Simulation summary

Crystal  System  Functional  Remark  Result
OH-terminated m-HfO₂(1̄11) (terminal OH: 2.3 nm⁻², bridging OH: 2.3 nm⁻²)  surface O atom (bonded to Hf, and to Hf of the adsorbate; accepting an H bond from O; level with the adsorbate-free surface's top heavy atom) beside the adsorbed product of the step O-Hf(C5H5)(NMe2)2* + H2O → O-Hf(C5H5)(NMe2)(OH)* + HNMe2 (earlier: HfCp(NMe2)3 binds at O-H and loses NMe2 as HNMe2), surface coverage 0.76 nm⁻²  PBEsol ΔSCF on r²SCAN+rVV10 geometries  its lab check passed, but had no case like this; the product may have lower forms  core-level O 1s binding energy (from the vacuum level of the adsorbate-free surface, calibrated to one measured line) 535.02 eV; core-level O 1s binding-energy shift (relative to the substrate's own line) -0.33 eV
SiO₂(101) (α-cristobalite, single SiOH: 4.9 nm⁻²)  surface O atom (bonded to Si, and to Mo of the adsorbate; 0.3 Å below the adsorbate-free surface's top heavy atom) beside the adsorbed product of the step O-Mo(NtBu)2(NMe2)* → O-MoH(NtBu)2* + MeN=CH2 (earlier: Mo(NtBu)2(NMe2)2 binds at O-H and loses NMe2 as HNMe2), surface coverage 0.61 nm⁻²  r²SCAN ΔSCF on r²SCAN+rVV10 geometries  its lab check passed, but had no case like this; the product may have lower forms  core-level O 1s binding energy (from the vacuum level of the adsorbate-free surface, calibrated to one measured line) 536.54 eV; core-level O 1s binding-energy shift (relative to the substrate's own line) -1.44 eV; initial-state part of the O 1s shift (relative to the substrate's own line) -0.47 eV; final-state (screening) part of the O 1s shift (relative to the substrate's own line) -0.97 eV
F/a-Al₂O₃ at 7.2 F atoms nm⁻²  surface O atom (bonded to 3 Al; 3.7 Å below the adsorbate-free surface's top heavy atom) beside reacted GaMe3 (split into C2H6Ga (on F) and CH3 (on Al)), surface coverage 0.90 nm⁻²  PBEsol ΔSCF on r²SCAN+rVV10 geometries  its lab check passed, but had no case like this; one small patch, and a learned potential made the glass; the surface is metastable, as it has a lower form; other products may be lower  core-level O 1s binding energy (from the vacuum level of the adsorbate-free surface, calibrated to one measured line) 537.46 eV; core-level O 1s binding-energy shift (relative to the substrate's own line) -0.28 eV